Computed values

wurtzite gallium(III) nitride (P6₃mc), manganese substituting for gallium adjacent to lithium substituting for gallium (Mn(Ga)–Li(Ga)), charge -2, spin 2, about Cs symmetry, nucleus: Ga with 4 N at 1.92 to 1.96 Å, 3.2 Å from the atom with the most spin, mean of 2 alike
functional: HSE06 hybrid DFT
remark: the isotropic part lacks core polarization
gallium-69 hyperfine parameter along the principal axis of weakest coupling: 9.56 MHz
⁶⁹Ga principal hyperfine coupling constant (second largest in magnitude): 10.6 MHz
gallium-69 hyperfine parameter along the principal axis of strongest coupling: 12.4 MHz

β-Ga2O3 (C2/m), N on O's site next to S on O's site, charge 0, spin 1/2, on the O site with 3 Ga at a mean 1.91 Å and the O site with 3 Ga at a mean 1.87 Å, about C1 symmetry, nucleus: Ga with 3 O at 1.84 to 1.87 Å and 1 N at 1.89 Å, 1.89 Å from the atom with the most spin
functional: HSE06 hybrid DFT
remark: this charge is never the stable one; the isotropic part lacks core polarization
gallium-69 hyperfine parameter along the principal axis of weakest coupling: -113 MHz
⁶⁹Ga principal hyperfine coupling constant (second largest in magnitude): -121 MHz
gallium-69 hyperfine parameter along the principal axis of strongest coupling: -124 MHz

cubic gallium(III) phosphide, hydrogen in an interstitial position adjacent to a phosphorus vacancy defect (Hᵢ–Vac(P)), charge -1, spin 1/2, about Cs symmetry, nucleus: Ga with 1 H at 2.29 Å and 3 P at 2.39 to 2.40 Å, with the most spin
functional: HSE06 hybrid DFT
remark: the isotropic part lacks core polarization
gallium-69 hyperfine parameter along the principal axis of weakest coupling: 2334 MHz
⁶⁹Ga principal hyperfine coupling constant (second largest in magnitude): 2338 MHz
gallium-69 hyperfine parameter along the principal axis of strongest coupling: 2556 MHz

4H-SiC (P63mc), Ga on Si's site next to interstitial C, 4H polytype, charge 0, spin 1/2, on the quasi-cubic site of Si, about Cs symmetry, nucleus: Ga with 5 C at 1.96 to 2.21 Å, part of the defect, 2.2 Å from the atom with the most spin
functional: HSE06 hybrid DFT
remark: the isotropic part lacks core polarization
gallium-69 hyperfine parameter along the principal axis of weakest coupling: -4.87 MHz
⁶⁹Ga principal hyperfine coupling constant (second largest in magnitude): -7.27 MHz
gallium-69 hyperfine parameter along the principal axis of strongest coupling: -10.4 MHz